First-principles data

Q: What does DFT (r2SCAN) give for PtZn5Co3 in Imm2 (remark: doubtful: it includes the strain energy of another functional's geometry)?
A: The energy relative to the composition-weighted average of PtZn8 and PtCo8 in their I4/mmm forms is 50.27 meV atom⁻¹.